BEEF-vdW predicts that the (010) surface plane of TaNb₅Ru₆ in Immm, #71 (t_film = 10.3 Å) has a work function of 4.37 eV.
DFT-r2SCAN predicts that Mg at the Zn position (MgZn) in FeZn₂Al₆ in P31m, #157 (substitution level 1/12) has a density of states within about 0.4 eV of the Fermi level of 0.392 states/eV per atom.